{"compound": "initially bare Mo(110), then modified (added S: 3.6 per nm²)", "system": "recoil ejection of S from the surface, kick along the outward normal to the S atom, which has 4 S-Mo bonds to the surface and is outermost, 0.84 nm² cell at 0 K, one trajectory after a recoil of 7.057 eV", "method": "r2SCAN molecular dynamics", "magnetic moment within the S's atomic spheres (at 8.44 fs) [μB]": 0.00, "magnetic moment within the S's atomic spheres (at 18.48 fs) [μB]": 0.00, "magnetic moment within the S's atomic spheres (at 31.91 fs) [μB]": 0.00, "magnetic moment within the S's atomic spheres (at 47.54 fs) [μB]": 0.79, "magnetic moment within the S's atomic spheres (at 71.92 fs) [μB]": 0.94, "magnetic moment within the S's atomic spheres (at 101.64 fs) [μB]": 0.99}